{"formula": "tetragonal Mg₅Ga₄Al₄(100) surface", "sg": "I4/m", "case": "d_slab = 7.7 Å", "xc": "BEEF-vdW", "remark": "doubtful", "DOS within ~0.2 eV of EF [states/eV per atom]": 0.371}